DFT results

Task: estimate the MACE-MPA-0 (machine-learned potential) result for Mn6RuPtN2 [P4/mmm].
Answer: G_Hill 104.1 GPa, isotropic Young's modulus in the Voigt–Reuss–Hill (VRH) scheme 252.4 GPa, elastic stiffness constant C11 260.5 GPa, elastic stiffness constant C12 79.60 GPa, elastic stiffness constant C13 90.08 GPa and elastic stiffness constant C33 273.4 GPa

Q: What does PET-MAD-S 1.6 (machine-learned potential) give for diamond-cubic germanium [Fd-3m, No. 227]?
A: The G_Hill is 35.94 GPa, the isotropic Young's modulus in the Voigt–Reuss–Hill (VRH) scheme is 89.88 GPa, the elastic stiffness constant C11 is 95.34 GPa, the elastic stiffness constant C12 is 42.37 GPa, the elastic stiffness constant C44 is 44.09 GPa and the Voigt-Reuss-Hill Poisson ratio ν_VRH is 0.250.
Experiment gives it a shear modulus of 54.8 GPa, a Young's modulus of 132 GPa, a C11 of 129.2 GPa (single crystal, 273 K, high purity), a C12 of 47.9 GPa (diamond, single crystal), a C44 of 68.3 GPa (single crystal, 300 K) and a Poisson's ratio of 0.27 (298 K).

Q: What does SevenNet-0 (machine-learned potential) give for ordered Ga0.5Al0.5N [P3m1, No. 156] (fixed InAlN2 cell)?
A: The G_Hill is 84.44 GPa, the isotropic Young's modulus in the Voigt–Reuss–Hill (VRH) scheme is 192.2 GPa, the elastic stiffness constant C11 is 219.9 GPa, the elastic stiffness constant C12 is 41.36 GPa, the elastic stiffness constant C13 is 23.99 GPa and the elastic stiffness constant C33 is 184.0 GPa.

Task: estimate the SevenNet-0 (machine-learned potential) result for ordered AlP0.4As0.4Sb0.2 [R3m, No. 160].
Answer: G_Hill 31.40 GPa, isotropic Young's modulus in the Voigt–Reuss–Hill (VRH) scheme 82.04 GPa, elastic stiffness constant C11 116.7 GPa, elastic stiffness constant C12 48.87 GPa, elastic stiffness constant C13 43.85 GPa and elastic stiffness constant C33 129.5 GPa

Task: estimate the SevenNet-l3i5 (machine-learned potential) result for scandium orthoaluminate [Cm, No. 8].
Answer: G_Hill 68.98 GPa, isotropic Young's modulus in the Voigt–Reuss–Hill (VRH) scheme 174.5 GPa, Voigt-Reuss-Hill Poisson ratio ν_VRH 0.265, longitudinal sound velocity v_l (polycrystalline) 7.654 km s⁻¹, polycrystalline shear wave velocity 4.329 km s⁻¹ and θ_D^el 648.0 K
As measured, ScAlO3 (perovskite, Pnma) has a shear modulus of 140 GPa (isotropic aggregate value), a longitudinal speed of sound of 10.08 km/s (isotropic aggregate value) and a transverse speed of sound of 5.72 km/s (isotropic aggregate).

Task: estimate the SevenNet-0 (machine-learned potential) result for TaMoIrCo5 [Amm2, No. 38].
Answer: G_Hill 51.49 GPa, isotropic Young's modulus in the Voigt–Reuss–Hill (VRH) scheme 144.2 GPa, Voigt-Reuss-Hill Poisson ratio ν_VRH 0.400, longitudinal sound velocity v_l (polycrystalline) 4.901 km s⁻¹, polycrystalline shear wave velocity 2.002 km s⁻¹ and θ_D^el 292.0 K

Q: What does PET-OMAD-S (machine-learned potential) give for SnMgSeTe [R3m, No. 160]?
A: The G_Hill is 23.81 GPa, the isotropic Young's modulus in the Voigt–Reuss–Hill (VRH) scheme is 61.19 GPa, the elastic stiffness constant C11 is 79.07 GPa, the elastic stiffness constant C12 is 30.60 GPa, the elastic stiffness constant C13 is 35.39 GPa and the elastic stiffness constant C33 is 66.12 GPa.

Task: estimate the PET-OMAD-S (machine-learned potential) result for NbTi [Pm-3m, No. 221].
Answer: G_Hill 2.02 GPa, isotropic Young's modulus in the Voigt–Reuss–Hill (VRH) scheme 6.01 GPa, elastic stiffness constant C11 117.7 GPa, elastic stiffness constant C12 115.5 GPa, elastic stiffness constant C44 3.01 GPa and Voigt-Reuss-Hill Poisson ratio ν_VRH 0.491
As measured, Ti0.5Nb0.5 (alloy, β, Im-3m) has a Young's modulus of 85 GPa (polycrystal, annealed 800 C, water quenched).

Q: What does PET-MAD-S 1.6 (machine-learned potential) give for ordered AuGaS1.5Se0.5 [Pm, No. 6]?
A: The G_Hill is 32.38 GPa, the isotropic Young's modulus in the Voigt–Reuss–Hill (VRH) scheme is 84.76 GPa, the Voigt-Reuss-Hill Poisson ratio ν_VRH is 0.309, the longitudinal sound velocity v_l (polycrystalline) is 3.907 km s⁻¹, the polycrystalline shear wave velocity is 2.056 km s⁻¹ and the θ_D^el is 255.6 K.

Task: estimate the MACE-MPA-0 (machine-learned potential) result for ordered NbMoGe1.5Si2.5 [Amm2, No. 38].
Answer: G_Hill 131.2 GPa, isotropic Young's modulus in the Voigt–Reuss–Hill (VRH) scheme 318.6 GPa, Voigt-Reuss-Hill Poisson ratio ν_VRH 0.214, longitudinal sound velocity v_l (polycrystalline) 7.205 km s⁻¹, polycrystalline shear wave velocity 4.345 km s⁻¹ and θ_D^el 584.5 K

Task: estimate the PBE result for cubic tungstia.
Answer: G_Hill 125.9 GPa, isotropic Young's modulus in the Voigt–Reuss–Hill (VRH) scheme 319.8 GPa, elastic stiffness constant C11 609.0 GPa, elastic stiffness constant C12 43.80 GPa and elastic stiffness constant C44 68.14 GPa

Q: What does PBE give for NaLaZr2O6 [P4/mmm, No. 123]?
A: The G_Hill is 75.01 GPa, the isotropic Young's modulus in the Voigt–Reuss–Hill (VRH) scheme is 194.1 GPa, the elastic stiffness constant C11 is 290.4 GPa, the elastic stiffness constant C12 is 63.13 GPa and the elastic stiffness constant C13 is 99.10 GPa.